DFT results

Crystal  Symmetry  Theory  Density [g/cm³]  E_compound − E_competing phases [meV per atom]  E_coh [eV/atom]
CsGe2Br5  #1  r2SCAN+rVV10  4.15  13  3.00